DFT results

We ran DD-PBE0 on HSE06 geometries on vanadium on the Si site in 4H-SiC (4H polytype, charge -1, spin 1, on the quasi-cubic site of Si, about C3v symmetry, nucleus: Si with 4 C at 1.85 to 1.91 Å, 3.14 Å from the atom with the most spin, mean of 3 alike) (remark: the isotropic part lacks core polarization) and found that its isotropic ²⁹Si hyperfine coupling a is -15.7 MHz and its axial ²⁹Si hyperfine coupling b (A∥ = a + 2b) is -0.85 MHz.